* Cr2F5 (C2/c), neutral chromium vacancy defect (VCr) (4-fold site), simulation box of 28 atoms: PBEsol+U total spin magnetic moment of the cell 22 μ_B, largest on-site spin moment 3.813 μ_B
* SnMg4GeSi2N8 (P1), silicon-site gallium (GaSi) (site 1 of 2), 1 out of 4: PBEsol+D3 total spin magnetic moment of the cell 0.971 μ_B, largest on-site spin moment 0.225 μ_B
* AlGaP2 (P3m1), neutral phosphorus vacancy defect (VP) (next to 3 Al and 1 Ga), simulation box of 36 atoms: DFT-r2SCAN (remark: doubtful) total spin magnetic moment of the cell 0.250 μ_B, largest on-site spin moment 0.095 μ_B
* ZrHfGe2O8 (C2), neutral fluorine interstitial (F_i), simulation box of 24 atoms: DFT-PBEsol (remark: doubtful: it relaxed to a cell whose proportions differ from the given one's by over 8%) total spin magnetic moment of the cell 1 μ_B, largest on-site spin moment 0.224 μ_B
* PtZrS4 (P3m1), sulfur-site chlorine (ClS) (site 2 of 4), doped with 6.25% chlorine: PBE0 (remark: doubtful) total spin magnetic moment of the cell 0.500 μ_B, largest on-site spin moment 0.079 μ_B
* SrMgSe2 (R-3m), Br substituting for Se, under -1.5% of biaxial strain in the (0001) plane ({111} on the underlying cubic axes), 25% Br: DFT-PBE (remark: doubtful) total spin magnetic moment of the cell 0.119 μ_B, largest on-site spin moment 0.022 μ_B
* Ga8Se5S3 (P3m1), As substituting for S (site 3 of 3), 1 in 9: rVV10 (remark: doubtful) total spin magnetic moment of the cell 0.121 μ_B, largest on-site spin moment 0.022 μ_B
* Ti3ZrO8 (Pm), neutral titanium vacancy defect (VTi) (site 1 of 3), simulation box of 24 atoms: DFT-PBEsol total spin magnetic moment of the cell 2 μ_B, largest on-site spin moment 0.810 μ_B
* Zn3MgO4 (P3m1), neutral magnesium vacancy defect (VMg) (site 2 of 2), simulation box of 48 atoms: DFT-PBEsol (remark: doubtful: the moment doesn't fit the electron count, so bands are partly filled on this k-mesh) total spin magnetic moment of the cell 1.753 μ_B, largest on-site spin moment 0.280 μ_B
* cubic diamond (C), substitutional phosphorus (PC), 1 out of 32: SCAN (remark: doubtful) total spin magnetic moment of the cell 0.139 μ_B, largest on-site spin moment 0.007 μ_B
* LiAsF6 (R-3), arsenic-site silicon (SiAs), 1 out of 4: DFT (LDA) total spin magnetic moment of the cell 1 μ_B, largest on-site spin moment 0.121 μ_B
* Al6Te2SSe3, selenium-site arsenic (AsSe) (site 2 of 2) in a sheet, 1 out of 9: DFT-PBE total spin magnetic moment of the cell 1 μ_B, largest on-site spin moment 0.214 μ_B
* AlGa2Sc3N6 (Cm), neutral gallium vacancy defect (VGa) (site 1 of 2), simulation box of 36 atoms: DFT-PBE total spin magnetic moment of the cell 3 μ_B, largest on-site spin moment 0.494 μ_B
* CuPt-ordered Ga2PAs (R3m), neutral phosphorus vacancy defect (VP), simulation box of 28 atoms: DFT-PBE (remark: doubtful) total spin magnetic moment of the cell 0.000 μ_B, largest on-site spin moment 0.000 μ_B
* demicheleite-(Cl) (BiSCl) (Pnma), neutral bismuth vacancy defect (VBi), simulation box of 24 atoms: TASK total spin magnetic moment of the cell 1 μ_B, largest on-site spin moment 0.177 μ_B
* Zn6SeS2Te3 (P31m), zinc-site gallium (GaZn) (next to 2 S, 1 Se and 1 Te), 1 out of 18: DFT-r2SCAN (remark: doubtful: the moment doesn't fit the electron count, so bands are partly filled on this k-mesh) total spin magnetic moment of the cell 0.750 μ_B, largest on-site spin moment 0.172 μ_B
* ZrNCl, chlorine-site sulfur (SCl) in a sheet, 1 out of 8: DFT-PBEsol (remark: doubtful: the moment doesn't fit the electron count, so bands are partly filled on this k-mesh) total spin magnetic moment of the cell 0.778 μ_B, largest on-site spin moment 0.417 μ_B
* MgZnSe2 (R-3m), neutral Zn vacancy, 28-atom cell: DFT-PBE total spin magnetic moment of the cell 0.008 μ_B, largest on-site spin moment 0.000 μ_B
* HgCdSSe (Pmm2), sulfur-site phosphorus (PS), 1 out of 8: DFT-PBEsol (remark: doubtful) total spin magnetic moment of the cell 0.440 μ_B, largest on-site spin moment 0.052 μ_B
* HgCdTe2 (R3m), neutral mercury vacancy defect (VHg), simulation box of 28 atoms: DFT-PBE (remark: doubtful) total spin magnetic moment of the cell 0.011 μ_B
* cotunnite-type SnCl2 (Pnma), chlorine-site oxygen (OCl) (3-fold site), 1 out of 16: rev-vdW-DF2 total spin magnetic moment of the cell 1 μ_B, largest on-site spin moment 0.273 μ_B
* nevskite (BiSe), neutral antisite bismuth on the selenium sublattice (BiSe) (site 3 of 3), simulation box of 36 atoms: DFT (LDA) (remark: doubtful) total spin magnetic moment of the cell 0.016 μ_B, largest on-site spin moment 0.001 μ_B
* B2 FeCo, cobalt-site zinc (ZnCo), 1 out of 16: DFT-PBE total spin magnetic moment of the cell 69.95 μ_B, largest on-site spin moment 2.764 μ_B
* ZnHgCdS3 (P3m1), zinc-site copper (CuZn), (0001) biaxial strain ε∥ = +2% (ordered-cell indexing), 1 of 4 sublattice sites: DFT-HSE06 total spin magnetic moment of the cell 1 μ_B, largest on-site spin moment 0.479 μ_B